DFT results

orthorhombic FeGaIn [Pmmm, #47] by PBEsol (remark: doubtful) => spin polarization P close to the Fermi level -11.79 %